Computed values

- clean Ru(0001), band of the Si-C stretch of CH3 bonded to Si (mixed with the rock of CH3 bonded to Si; the higher in wavenumber of 2 such; one mode per cell) at the reacting site after the step SiMe3* → SiMe2* + Me* (earlier: SiMe3(NMe2) dissociates at its bond to NMe2), 1.0 nm² cell: rev-vdW-DF2 (remark: the product may have lower forms) average bond length for the stretching mode 1.908 Å
- β-Si3N4(0001) with 6.0 NH2 and 6.0 NH per nm², band of the symmetric Si-N stretch of N bonded to Hf and two Si (mixed with the Si-N stretch of NH bonded to Hf and Si; one mode per cell) at the reacting site after the step N-H* + N-Hf(NH2)3* → (N)2Hf(NH2)2* + NH3 (earlier: HfCl4 binds at N-H and loses Cl as HCl, then NH3 replaces the grafted group's Cl with NH2, releasing HCl (three times)), 1.5 nm² cell: rev-vdW-DF2 (remark: the product may have lower forms) average bond length for the stretching mode 1.684 Å
- clean Rh(111), band of the antisymmetric C-H stretch of CH3 bonded to Si (6 modes per cell) at the reacting site after the step SiMe3(NMe2) → SiMe3* + NMe2*, 1.0 nm² cell: rev-vdW-DF2 (remark: the product may have lower forms) average bond length for the stretching mode 1.104 Å
- α-cristobalite SiO2(101) with 4.9 single silanols per nm², band of the C-C stretch of CH3 bonded to C (the 3rd highest in wavenumber of 3 such; 2 modes per cell) at the reacting site after the step O-H* + Mo(NtBu)2(NMe2)2 → O-Mo(NtBu)2(NMe2)* + HNMe2, 1.6 nm² cell: PBEsol (remark: the product may have lower forms) average bond length for the stretching mode 1.530 Å
- Mo(110) with O occupying threefold hollows at half-monolayer coverage, (2×1), band of the antisymmetric N-H stretch of weakly hydrogen-bonded NH2 bonded to two Mo (one mode per cell) at the reacting site after the step NH3 → NH2* + H* (NH3 dissociates at a bond to H), 1.1 nm² cell: PBEsol (remark: the product may have lower forms) average bond length for the stretching mode 1.030 Å
- Ge(111), with one H on each top Ge atom, band of the Ge-H stretch of GeH bonded to three Ge (5 modes per cell) at the reacting site before the step Ge-H* + MoO2Cl2 → Ge-MoO2Cl* + HCl, 1.2 nm² cell: rev-vdW-DF2 average bond length for the stretching mode 1.560 Å
- H-terminated Si(110) (apart from the reaction site), band of the Si-Cl stretch of Cl bonded to Si (mixed with the motion of the slab's own bonds; 3 modes per cell) at the reacting site after the step SiH2Cl2(g) → SiH2Cl* + Cl* (at two bonded surface atoms (bare Si and bare Si)), 1.3 nm² cell: r2SCAN+rVV10 (remark: the product may have lower forms) average bond length for the stretching mode 2.071 Å, axial component of the bond's Cartesian interatomic force constant 13.9 eV/Å², weight of the assigned motion in the band 60 %
- clean Ag(111), band of the symmetric C-H stretch of CH3 bonded to Si (3 modes per cell) at the reacting site after the step SiMe3(NMe2) → SiMe3* + NMe2*, 1.2 nm² cell: PBEsol (remark: the product may have lower forms) average bond length for the stretching mode 1.106 Å
- amorphous InGaZnO4 with a surface OH density of 6.9 nm⁻², band of the Mo-O stretch of O bonded to Ga and Mo (mixed with the Ga-O stretch of O bonded to Ga and Mo; bend of OH bonded to two Zn; one mode per cell) at the reacting site before the step O-H* + O-MoO2Cl* → (O)2MoO2* + HCl (earlier: MoO2Cl2 binds at O-H and loses Cl as HCl), 1.2 nm² cell: PBEsol (remark: one small patch, and a learned potential made the glass) average bond length for the stretching mode 1.826 Å
- hydroxylated α-Al2O3(0001), with 15.3 bridging OH per nm², band of the Al-O stretch of OH bonded to two Al (4 modes per cell) at the reacting site after the step O-H* + MoOCl4 → O-MoOCl3* + HCl, 1.4 nm² cell: r2SCAN+rVV10 (remark: the product may have lower forms) average bond length for the stretching mode 1.798 Å, axial component of the bond's Cartesian interatomic force constant 12.0 eV/Å²
- bare rutile SnO2(110), band of the antisymmetric Sn-O stretch of O bonded to Hf and three Sn (the higher in wavenumber of 2 such; one mode per cell) at the reacting site after the step HfCl4 → HfCl3* + Cl*, 1.3 nm² cell: r2SCAN+rVV10 (remark: the product may have lower forms) average bond length for the stretching mode 2.140 Å, axial component of the bond's Cartesian interatomic force constant 4.4 eV/Å²
- Ir(111) + 1/4 ML O (fcc hollows, 2×2), band of the C-C stretch of CH bonded to two C and Pt (mixed with the scissor of CH2 bonded to C and Ir; the lower in wavenumber of 2 such; one mode per cell) at the reacting site after the step Pt(MeCp)Me3 → C9H15Pt* + H* (Pt(MeCp)Me3 dissociates at a C-H bond of the ring's methyl), 1.0 nm² cell: PBEsol (remark: the product may have lower forms) average bond length for the stretching mode 1.414 Å
- hydroxylated (-111)-oriented monoclinic HfO2 surface with 2.3 × 10¹⁴ terminal and 2.3 × 10¹⁴ bridging OH per cm², band of the antisymmetric Hf-O stretch of O bonded to two Hf and Mo (one mode per cell) at the reacting site before the step O-MoF5* + H2O → O-MoF4(OH)* + HF (earlier: MoF6 binds at O-H and loses F as HF), 1.3 nm² cell: r2SCAN+rVV10 (remark: other bonds also changed, which the equation doesn't show) average bond length for the stretching mode 2.164 Å, axial component of the bond's Cartesian interatomic force constant 4.2 eV/Å², weight of the assigned motion in the band 67 %
- bare W(110), band of the antisymmetric C-H stretch of CH3 bonded to C (the higher in wavenumber of 2 such; 2 modes per cell) at the reacting site after the step Ru(dmbd)(CO)3 → Ru(dmbd)(CO)2* + CO* (dmbd = 2,3-dimethylbutadiene), 1.1 nm² cell: PBEsol (remark: the product may have lower forms) average bond length for the stretching mode 1.101 Å
- bare monoclinic ZrO2(-111), band of the symmetric Si-C stretch of CH3 bonded to Si (one mode per cell) at the reacting site after the step SiMe3(NMe2) → SiMe3* + NMe2*, 1.3 nm² cell: PBEsol (remark: the product may have lower forms) average bond length for the stretching mode 1.872 Å
- anatase TiO2(101), bare, band of the Mo-O stretch of O bonded to Mo and two Ti (one mode per cell) at the reacting site after the step MoO2Cl2 → MoO2Cl* + Cl*, 1.2 nm² cell: rev-vdW-DF2 (remark: the product may have lower forms) average bond length for the stretching mode 1.827 Å
- OH/H-terminated AlN(10-10) (one OH on each surface Al, one H on each surface N), band of the N-H stretch of weakly hydrogen-bonded NH bonded to three Al (the higher in wavenumber of 2 such; one mode per cell) at the reacting site after the step O-H* + MoO2Cl2 → O-MoO2Cl* + HCl, 0.9 nm² cell: PBEsol (remark: the product may have lower forms) average bond length for the stretching mode 1.038 Å
- adsorbate-free β-Ga2O3(010) surface, band of the Si-O stretch of O bonded to two Ga and Si (one mode per cell) at the reacting site after the step SiMe3(NMe2) → SiMe3* + NMe2*, 1.4 nm² cell: rev-vdW-DF2 (remark: the product may have lower forms) average bond length for the stretching mode 1.714 Å